| Crystal | Symmetry | Method | Cell volume per atom [Å3/atom] |
|---|---|---|---|
| Ag2La2O5 | C2/m | DFT (r2SCAN) | 15.2 |
| SnIn3Sr3Ge2H3 | R3 | SCAN+rVV10 | 22.4 |
| orthorhombic bismuth metasilicate | Cmc2_1 | MACE-MPA-0 (machine-learned potential) | 14.6 |
| Na2Ba2SeSF2 | Imma | PET-MAD-S 1.6 (machine-learned potential) | 23.5 |